crystal; theory; remark; result
tetragonal Ca4As2O(103)/rhombohedral CaSnF6(11-20) interface; r2SCAN+rVV10; -; "work of separation 1.76 J/m²; shortest distance across 2.12 Å; interface dipole 0.70 eV"
tetragonal Ta2B(101)/orthorhombic K2SO4(001) interface; r2SCAN+rVV10; this method failed a lab check: work of separation; work of separation 0.74 J/m²
hexagonal YSi2(11-20)/trigonal Ti6O(10-10) interface; r2SCAN+rVV10; -; "work of separation 3.16 J/m²; shortest distance across 2.47 Å; contact potential 0.67 eV"
Fm-3m PbS(110) on R-3m RbErO2(10-14); r2SCAN+rVV10; -; "work of separation 0.56 J/m²; shortest distance across 2.36 Å; interface dipole 1.82 eV"
P4132 Nb3Al2C(100) on P4/nmm HfSiS(001); r2SCAN+rVV10; -; "work of separation 1.70 J/m²; shortest distance across 2.47 Å; contact potential -0.86 eV"
palmierite-type Ba3P2O8(0001)/tetragonal BiOBr(001) interface; r2SCAN+rVV10; -; "work of separation 0.24 J/m²; shortest distance across 3.49 Å; interface dipole -0.42 eV"
Sn(100)/ZnF2(110) (rutile structure); r2SCAN+rVV10; this method failed a lab check: a work of adhesion's change between two substrates; "work of separation 0.51 J/m²; work of adhesion (at most twice the metal's surface energy) 0.51 J/m²; contact angle 99 degrees"
NiAl(110) on Hf-ended SrHfO3(101) (orthorhombic perovskite structure); r2SCAN+rVV10; this method failed a lab check: a work of adhesion's change between two substrates; "work of separation 1.53 J/m²; work of adhesion (at most twice the metal's surface energy) 1.53 J/m²; contact angle 103 degrees"
rhombohedral Ni3S2(10-11)/orthorhombic FeSe2(101) interface; r2SCAN+rVV10; this method failed a lab check: work of separation; work of separation 1.31 J/m²
hexagonal SrAg5(11-21)/tetragonal Nb5Si3(101) interface; r2SCAN+rVV10; -; "work of separation 2.49 J/m²; shortest distance across 2.53 Å; contact potential -0.41 eV"
tetragonal Mo2B(211)/tetragonal Sn(110) interface; r2SCAN+rVV10; -; "work of separation 2.69 J/m²; shortest distance across 2.39 Å; contact potential 0.20 eV"
I-42d ZnSnAs2(110) on Cmcm Sr2Ta2O7(010); r2SCAN+rVV10; -; "work of separation 0.68 J/m²; shortest distance across 2.23 Å; interface dipole 1.24 eV"
orthorhombic V6Si5(011)/tetragonal Sn(101) interface; r2SCAN+rVV10; -; "work of separation 2.00 J/m²; shortest distance across 2.60 Å; contact potential -0.20 eV"
Cr(110)/Sc2Si2O7(111) (thortveitite structure); r2SCAN+rVV10; "the interface didn't stay intact; this method failed a lab check: a work of adhesion's change between two substrates"; "work of separation 1.64 J/m²; work of adhesion (at most twice the metal's surface energy) 1.64 J/m²; contact angle 118 degrees"
tetragonal CuBSe2(101)/orthorhombic TlF(100) interface; r2SCAN+rVV10; -; "work of separation 0.38 J/m²; shortest distance across 2.64 Å; interface dipole 0.49 eV"
cubic AlP(110)/tetragonal ZnSiAs2(110) interface; r2SCAN+rVV10; -; "work of separation 2.00 J/m²; shortest distance across 2.29 Å; interface dipole -0.11 eV"